DFT results

ZnMgC₃ (space group #10), (1+1) SL by vdW-DF2 => E_f 0.09 eV/atom
Hf₂Mg (space group #166) by RPA@r²SCAN => E_f 0.04 eV/atom
Nb5RuSiGe (space group Pmm2), 1 + 1 superlattice by MS-B86bl (remark: doubtful: it includes the strain energy of another functional's geometry) => E_f -0.45 eV/atom
Ni2B (space group P63/mmc) by r2SCAN => E_f -0.07 eV/atom; vs observed: Ni2B (tetragonal, I4/mcm): formation enthalpy = -0.22 eV/atom (298 K)
CuZrSiP (space group #129) by r2SCAN => E_f -0.79 eV/atom
rock-salt indium mononitride (space group #225) by PET-OMat-S (machine-learned potential) => E_f 0.25 eV/atom; vs observed: InN (P63mc): formation enthalpy = -4.8 kcal/mol, or -0.104 eV/atom (298 K)
SnPbSe₂, sheet by rVV10 => E_f -0.26 eV/atom
BaSrMgZnSi2 (space group Pm), 2 + 2 superlattice by PET-OMAD-S (machine-learned potential) => E_f -0.39 eV/atom
ZnSnGePBi (space group #1) by PET-MAD-S 1.6 (machine-learned potential) => E_f 0.10 eV/atom
PtIrCaSi₂ (space group #129) by HSE06 => E_f -1.05 eV/atom
HgAgNi₈Hf₂ (space group #115), (1+1) SL by SCAN (remark: doubtful: it includes the strain energy of another functional's geometry) => E_f -0.33 eV/atom
D03 GaFe₃ by WC => E_f -0.11 eV/atom
Pd5Ru (space group Cmmm) by r2SCAN => E_f 0.13 eV/atom
CuSrBaO₃ (space group #47), (1+1) SL by MACE-MPA-0 (machine-learned potential) => E_f -2.12 eV/atom
ordered Zn₀.₅Cd₀.₅As₂ (space group #17), (2+2) SL by PET-MAD-S 1.6+D3(BJ) (machine-learned potential) => E_f -0.12 eV/atom
Hf₂SiGeO₈ (space group #13), (2+2) SL by MACE-MPA-0 (machine-learned potential) => E_f -3.06 eV/atom
Co₂VSi₃ (space group #160) by SevenNet-0 (machine-learned potential) => E_f -0.45 eV/atom
WMoBC₂ (space group #44), (1+1) SL by r2SCAN => E_f 0.32 eV/atom
Mg₂Mo₂TiZrC₂ (space group #156), (2+2) SL by OFR2 (remark: doubtful: it includes the strain energy of another functional's geometry) => E_f -0.29 eV/atom
Ru₃V (space group #221) by LDA (remark: doubtful: it includes the strain energy of another functional's geometry) => E_f -0.06 eV/atom
ZnAu₂Ni (space group #123) by PET-OMat-S (machine-learned potential) => E_f -0.14 eV/atom
CoWTaTi (space group #216) by PET-OMat-S (machine-learned potential) => E_f -0.13 eV/atom
Hf2Zr2FeCoNi2 (space group Amm2), 1 + 1 superlattice by SevenNet-0 (machine-learned potential) => E_f -0.41 eV/atom
Hf2InC (space group R-3m) by PBEsol => E_f -0.75 eV/atom
NbAl (space group P4/mmm) by r²SCAN+SOC => E_f -0.35 eV/atom
Co₂Pt₄WMo (space group #38), (1+1) SL by SevenNet-l3i5 (machine-learned potential) => E_f -0.26 eV/atom
Al₄PtNi (space group #59), (2+2) SL by SCAN (remark: doubtful: it includes the strain energy of another functional's geometry) => E_f -0.84 eV/atom
Ga₂Co₂Mn₂TiZr (space group #115), (1+1) SL by optB88-vdW (remark: doubtful: it includes the strain energy of another functional's geometry) => E_f -0.30 eV/atom
AuAgRb₂C₄ (space group #115), (2+2) SL by PET-OMAD-S (machine-learned potential) => E_f 0.37 eV/atom
Sc8FeRuCo2 (space group P21212), 2 + 2 superlattice by PBEsol => E_f -0.26 eV/atom
PdTiSi (space group #62) by LAK (remark: doubtful: it includes the strain energy of another functional's geometry) => E_f -0.73 eV/atom
Cu₂SnIn (space group #164), (2+2) SL by PBEsol => E_f -0.02 eV/atom